{"compound": "gaseous P(NEtMe)2(OH)", "system": "name: bis(ethylmethylamino)(hydroxy)phosphine", "method": "binary-encounter-Bethe (BEB) theory on Hartree-Fock orbitals with an ωB97M-V threshold", "remark": "not checked against measurements", "electron kinetic energy at the ionisation cross-section peak (E_peak) [eV]": 78}
{"compound": "gaseous GeHMeCl", "system": "name: chlorohydrido(methyl)germanium", "method": "binary-encounter-Bethe (BEB) theory on G0W0 levels//ωB97X-D3(BJ)", "remark": "not checked against measurements", "electron kinetic energy at the ionisation cross-section peak (E_peak) [eV]": 64}